Calculated properties

With HSE, we obtain for the (11-20) surface of platinum nickel germanide Pt<sub>2</sub>NiGe<sub>4</sub> [R-3m] (film thickness 5.9 Å) a theoretical band-gap energy of 0.0 eV.
With rev-vdW-DF2, we obtain for PbSn<sub>4</sub>STe<sub>4</sub> [I4/mmm] a theoretical band-gap energy of 0.0 eV.
Calculations on intermetallic Ti<sub>2</sub>Pd<sub>2</sub>Ag [P4/mbm] with optB88-vdW yield a theoretical band-gap energy of 0.0 eV.
Calculations on the (100) surface of rhodium germanide Rh<sub>2</sub>Ge [Pnma] (film thickness 10.8 Å) with HSE yield a theoretical band-gap energy of 0.0 eV.